Calculated properties

## a single Ru adatom on two layers of pseudomorphic Rh on Ru(0001)
DFT-PBEsol results
remark: not checked against measurements; functionals disagree on its spin; the added element's arrangement is assumed
activation energy for adatom hopping along the easiest direction: 0.449 eV

## hydroxylated m-ZrO2(-111) with 4.5 × 10¹⁴ bridging OH/cm², MoCl5 adsorbed on a full inhibitor layer of acetic acid (bound by AcOH + OH* → C2H3O2* + H2O; 4.5 per nm²), in-plane cell area 1.33 nm², pressure of the gas 10 Pa
transition-state theory on r2SCAN+rVV10 results
remark: not checked against measurements; with estimated vibrations
log10 of the equilibrium fractional coverage of the molecular (non-dissociated) precursor state at 400 °C, ignoring its reactions: -8.3

## H-decorated asymmetric Σ75 (3 -4 0)/(2 -11 10) GB (52.2°) in fcc Cu, energetically lowest configuration sampled, 2.09 solute atoms per square nanometre
PBEsol + Landauer transport results
remark: the same calculation in r2SCAN missed its lab check on pure metals' clean boundaries; the solute changed the boundary's structure; may depend on the cell's size; may not be converged
added area-specific resistance vs. the undoped boundary: 0.021 fΩ m²
ASR (area-specific resistance): 0.216 fΩ m²
average electron reflection coefficient: 20.1 %
Landauer–Büttiker conductance per unit area: 0.9334 ×10¹⁵ S/m²

## ZnInGaO4 [R3m, #160], oxygen vacancies, ordered crystal model, O site in a 1 Ga/3 Zn coordination shell, defect charge q = +2, N_def = 1×10^20 cm^-3, phonon-electron scattering omitted
r2SCAN + T-matrix and Boltzmann transport results
remark: this method missed its lab check on dopants that give free carriers; the defect's scattering is probably a little low; the real, disordered material conducts heat much less well; a lower structure may have been missed; this charge state may not be the stable one
mean defect scattering rate of 0.5 THz phonons: 0.071 ns⁻¹
mean defect scattering rate of 1 THz phonons: 1.1 ns⁻¹
mean defect scattering rate of 1.5 THz phonons: 6.0 ns⁻¹
mean defect scattering rate of 2 THz phonons: 42 ns⁻¹
mean defect scattering rate of 3 THz phonons: 97 ns⁻¹
mean defect scattering rate of 4 THz phonons: 69 ns⁻¹

## SrZn5 [Pnma, #62], r²SCAN geometry, b < c < a setting
r2SCAN + SOC + Boltzmann transport with a constant mean free path results
remark: the same calculation in r2SCAN missed its lab check
single-band carrier concentration at 295 K from the absolute value of the mean R_H: 1.80 ×10²² cm⁻³
Hall mobility per nm of mean free path at 295 K: 1.75 cm2/V·s

## gaseous RhH(OAc)2, name: bis(acetato)hydridorhodium
ωB97X-D3(BJ) results
rhodium–hydrogen distance (centre to ligand): 1.487 Å
rhodium–oxygen distance (centre to ligand): 2.058 Å
H–Rh–O angle: 91 degrees
narrowest O–Rh–O angle: 63 degrees
∠(O–Rh–O)_max: 178 degrees

## INT2 for Ti–O cleavage by HCl in the TiO2 cluster model TiF3-OTi(OH)3 in aqueous solution, 3 further explicit waters, etchant at 1 mol/L, its parts already together, a path on which the metal first binds the new group; at this point: with the bond whole and a new group other than water on the metal
ωB97M-V/SMD//B3LYP-D4 results
Ti-O WBO (bond to leaving group): 0.37
intrinsic atomic orbital (IAO) charge on the Ti center: 1.54 e
IAO-derived partial atomic charge on the O being displaced: -0.79 e
new-bond Ti–Cl Wiberg index: 0.70

## a-Si3N4 with 4.3 NH2/nm² and 4.3 NH/nm², MoCl5 adsorbed on a full inhibitor layer of CF3COOH (bound by CF3COOH + NH2* → C2O2F3* + NH3; 3.4 per nm²), simulation cell cross-section 1.16 nm²
transition-state theory on HSE06-D3(BJ)//r2SCAN+rVV10 results
remark: not checked against measurements; one patch of a glass that a learned potential made; the slab has a lower form; with estimated vibrations
Arrhenius parameter E_a of molecular desorption at 400 °C: 0.50 eV
log10 of the first-order rate constant for molecular desorption in s⁻¹ at 250 °C: 11.7
log10 of the first-order rate constant for molecular desorption in s⁻¹ at 400 °C: 12.8

## gas-phase dissociative electron attachment e⁻ + PCl2(NEtMe) → PCl2 + NEtMe⁻
CCSD(T)//ωB97X-D3(BJ) results
remark: not checked against measurements
thermodynamic threshold (T = 0 K): 2.52 eV

## ZrCp(NMe2)3 adsorbed on bare α-Al2O3(0001), coverage 0.73 per nm², reacted: split into ZrC6H18N3 (on Al and O) and C5H5 (on Al), 5 Zr-C bonds opened
RPBE-D3//r2SCAN+rVV10 results
remark: not checked against measurements; other products may be lower
ΔE_ads, reactive, from the gas phase (exothermic < 0): -5.25 eV

## β-phase Ga2O3(010) surface after hydroxylation, with areal densities of 5.8 nm⁻² for terminal OH and 5.8 nm⁻² for bridging OH, reaction O-H* + InMe2(dmp) → O-InMe(dmp)* + CH4 (first ligand exchange; dmp = 3-dimethylaminopropyl), periodic surface cell, 1.37 nm²
RPBE//r2SCAN+rVV10 results
remark: r2SCAN+rVV10 missed its lab check on barriers; a higher saddle may lie on the way; a lower path may exist; other bonds change too
barrier for the back reaction of the adsorbed products: 1.70 eV

## thermal (plasma-free) ALD of Mo on Mo(110), Mo(CO)6 + H2O2 chemistry, doses: 10 Pa for 2 s then 100 Pa for 10 s, with 5 s purges
a mean-field microkinetic model on rev-vdW-DF2 (worse than guessing on published processes) results
remark: this model missed its lab check; the model has no sink for the precursor's carbon, so any that stays limits growth; saturation is unsure, as dense layers rebuild the surface; self-limited growth, with solid MoO2 favoured
net growth per cycle (GPC) of Mo at 100 °C: 2.6 atoms/nm²

## otherwise clean Si(001)-2×1, with one C atom in the nearest like top site that isn't bonded to the site, reaction SiH2Cl* → SiH2* + Cl* (decomposition of an adsorbed fragment; the group's Cl moves to a surface Si atom that is three or more bonds from its site, and its Si atom bonds to a surface Si atom that is two bonds from its site) at the two atoms of one dimer (Si-SiH2Cl and Si-Cl), 2.36 nm² cell
RPBE//r2SCAN+rVV10 results
remark: not checked against measurements
reaction energy to the product at the most stable site found: -0.57 eV

## hydroxylated monoclinic HfO2(-111), with 2.3 terminal OH and 2.3 bridging OH per nm², surface O atom (bonded to 2 Hf, and to C of the adsorbate; 0.7 Å below the adsorbate-free surface's top heavy atom) beside intact adsorbed Mo(CO)6, coverage 0.76 per nm²
r2SCAN on r2SCAN+rVV10 geometries results
remark: a bond of the surface opens
initial-state Bader charge of O (no core hole): -1.30 e
atoms-in-molecules (AIM) charge on O with the core vacancy present and its charge counted: -0.78 e

## CoSi [P2_13, #198], freestanding 0.66-nm-thick (100)-oriented thin film, 12 atomic layers, both faces Co/Si-terminated and cut 0.87 Å above the next Co/Si layer, with 5.2 O atoms/nm² adsorbed in an ordered layer on the top face, 300 K, current along the less conductive in-plane <100> axis, by projection on atomic spheres
DFT-r2SCAN results
remark: magnetic here, unlike the bulk, perhaps spuriously
G_layer/G_total (ballistic, layer 12 from the top, Co): 16.0 %

## freestanding AlN thin film with (0001) orientation and 2 cation layers derived from the wurtzite structure (P63mc), cell: 2×2, cell area: 33 Å², adsorbates per cell: 3 × (F⁻ on positive face + H⁺ on negative face)
r2SCAN+rVV10 results
remark: not checked against measurements
mean bond length of F bound to 1 cation (at the polarization's positive face): 1.66 Å
mean Bader charge of F bound to 1 cation (at the polarization's positive face): -0.85 e
mean d(M–F_2c) at the P⁺ surface: 1.91 Å
average net atomic charge (Bader) of fluorine with 2 cation neighbors at the polarization's positive face: -0.89 e
mean d(M–N_4c) at the P⁺ surface: 1.90 Å
average net atomic charge (Bader) of nitrogen with 4 cation neighbors at the polarization's positive face: -2.39 e